Simulation summary

Task: estimate the LAK on r2SCAN geometries result for an O atom (of a hydroxyl; neighbours Ga at 1.81 Å (which has 4 O), Zn at 1.96 Å (4 O); H at 1.034 Å; 1.03 Å from the defect) at interstitial H (charge +1; as a hydroxyl; nearest metals Ga at 2.2 Å, Zn at 2.3 Å, Zn at 2.4 Å, In at 3.1 Å and Ga at 3.1 Å) in amorphous InGaZnO4 of low density (4.75 g/cm³) (remark: such values missed their lab check; a learned potential made the glass; includes a lasting rearrangement of the glass).
Answer: quadrupole coupling C_Q of ¹⁷O 4.95 MHz and field-gradient asymmetry η 0.30